We ran B3LYP on Sn₂Si₅Ge₇ (No. 44) (ordered Imm2 structure with 29% unlike-atom pairs) (remark: doubtful: the step to a band edge, which was taken from another method's bands, may not hold here) and found that its calculated energy band gap is 1.11 eV.